Task: estimate the r²SCAN+rVV10 result for a bilayer of GaSe-type GaInS2 (S-Ga-In-S from the bottom) on SnSe2 midway between AbC AccA and AbC BaaB stacking (sites lettered from the bottom, anions in capitals, strained to a common lattice) (remark: not checked against measurements).
Answer: energy relative to AbC AccA stacking 15.55 meV per unit cell, vertical distance between the nearest atomic planes of adjacent layers 3.289 angstrom and electrostatic potential offset between vacuum plateaus (top minus bottom) -327.2 mV

Task: estimate the DFT (LDA) result for a bilayer of GaSe-type Ga2SeTe (Se-Ga-Ga-Te from the bottom) on ZrSe2 in AbC BaaB stacking (sites lettered from the bottom, anions in capitals, strained to a common lattice) (remark: not checked against measurements; rough, as the gap is nearly or fully closed).
Answer: energy relative to AbC AccA stacking 19.52 meV per unit cell, vertical distance between the nearest atomic planes of adjacent layers 3.019 angstrom, electrostatic potential offset between vacuum plateaus (top minus bottom) 488.3 mV, interlayer C-mode frequency (rigid-layer approximation) 11.8 cm-1 and interlayer breathing mode of rigid layers 27.6 cm-1

Q: What does rev-vdW-DF2 give for an antiparallel bilayer of GaSe-type InS on SnSe2 midway between AbC AccA and AbC BaaB stacking (sites lettered from the bottom, anions in capitals, strained to a common lattice) (remark: not checked against measurements; sensitive to the choice of valence shells)?
A: The energy relative to AbC AccA stacking is 18.40 meV per unit cell and the vertical distance between the nearest atomic planes of adjacent layers is 3.125 angstrom.

Q: What does optB86b-vdW give for an antiparallel bilayer of GaSe-type AlSe on PtSe2 midway between AbC AccA and AbC BaaB stacking (stacking sequence read from the bottom up, capital letters denote anions, lattice-matched by strain) (remark: not checked against measurements; sensitive to the choice of valence shells)?
A: The energy relative to AbC AccA stacking is 16.88 meV per unit cell and the vertical distance between the nearest atomic planes of adjacent layers is 3.239 angstrom.